Calculated properties

Q: What does SevenNet-l3i5 (machine-learned potential) give for Al2Sc4InGaN8 (Cmmm)?
A: The E$_{form}$ is -1.17 eV/atom.

Q: What does DFT (LDA) give for ordered Zr$_{0.5}$Ti$_{0.5}$O$_2$ (P2$_1$)?
A: The E$_{form}$ is -3.62 eV/atom.
Experimentally, ZrTiO4 (Pbcn) has a formation enthalpy of -2024.1 kJ/mol (298 K).

Q: What does DFT-PBEsol give for ordered Na$_{0.5}$Li$_{0.5}$Ta$_{0.5}$Nb$_{0.5}$O$_3$ (R3) (remark: doubtful: it includes the strain energy of another functional's geometry)?
A: The E$_{form}$ is -2.65 eV/atom.

Task: estimate the DFT (LDA) result for NbMoW$_2$Se$_8$ (Pmm2).
Answer: E$_{form}$ -0.66 eV/atom

Task: estimate the DFT (LDA) result for ordered Na$_{0.5}$Li$_{0.5}$Sr$_3$IrO$_6$ (R32) (remark: doubtful: it includes the strain energy of another functional's geometry).
Answer: E$_{form}$ -2.58 eV/atom

Task: estimate the DFT-PBEsol result for Sr$_2$TiNbO$_6$ (I4/m).
Answer: E$_{form}$ -3.11 eV/atom

Q: What does rev-vdW-DF2 give for a freestanding sheet of ordered GaSe$_{0.25}$S$_{0.75}$ (Cm) (1 layer) (remark: doubtful: it includes the strain energy of another functional's geometry)?
A: The E$_{form}$ is -0.64 eV/atom.

Q: What does DFT-r2SCAN give for Ba$_2$SrSnHf$_4$O$_{12}$ (I4/mmm)?
A: The E$_{form}$ is -3.47 eV/atom.